Calculated properties

When interstitial F at the Σ9 (221)[1-10] symmetric tilt grain boundary in fluorite CoSi2 (solute coverage of 0.79 nm⁻²) is calculated with DFT (r2SCAN) (remark: not checked against measurements), the lowest segregation energy relative to the same kind of site in bulk CoSi2 (negative if bound) is -1.56 eV.